| Crystal | Symmetry | Case | Method | Result |
|---|---|---|---|---|
| Ru₃Te₈ | R-3, rhombohedral | I replacing Te (3-fold site), on 1 of 24 sublattice sites | HSE06 | computed E_LUMO − E_HOMO 0.000 eV |
| La₂NiZnO₆ | C2/m, monoclinic | neutral vacant La site, periodic cell with 40 atoms | HSEsol | computed E_LUMO − E_HOMO 0.000 eV; max. atomic spin moment ms 0.691 μB |
| lithium oxide (Li₂O) | Pnma, orthorhombic | Re replacing Li (3-fold site), 6.25% Re-doped | MN15 | computed E_LUMO − E_HOMO 4.483 eV |
| Cu₂WO₅ | C2/m, monoclinic | - | HSE06 | computed E_LUMO − E_HOMO 2.977 eV; max. atomic spin moment ms 0.771 μB |
| SnGe₇ | P-4m2, tetragonal | - | GFN1-xTB (tight binding) | computed E_LUMO − E_HOMO 0.000 eV |
| Cs4Au3Ag | Pmm2 | Pd substituting for Ag, 1 in 4 | optPBE-vdW | computed E_LUMO − E_HOMO 0.000 eV |
| Hg3SSeTe | Imm2 | neutral Se-on-Te antisite, 30-atom cell | HSE06 | computed E_LUMO − E_HOMO 0.000 eV |
| InGa₇Sb₈ | Pmm2, orthorhombic | neutral vacant Sb site (site 4 of 6), periodic cell with 32 atoms | HSE06 | computed E_LUMO − E_HOMO 0.000 eV |
| magnesium cyanamide (MgCN₂) | R-3m, rhombohedral | Cr replacing Mg, on 1 of 16 sublattice sites | HSE06+SOC | computed E_LUMO − E_HOMO 2.383 eV; total spin magnetic moment of the cell 3.999 μB; max. atomic spin moment ms 3.623 μB; largest absolute orbital contribution to an atom's magnetic moment 0.173 μB |
| UCu₂P₂O₁₀ | C2/m, monoclinic | neutral interstitial H, periodic cell with 30 atoms | rVV10+U | computed E_LUMO − E_HOMO 0.000 eV |
| In4NAs3 | P-4m2 | - | HSE06 | computed E_LUMO − E_HOMO 0.000 eV |
| K₃ReH₆ | Fm-3m, cubic | Sr replacing K (6-fold site), on 1 of 12 sublattice sites | r2SCAN | computed E_LUMO − E_HOMO 0.000 eV |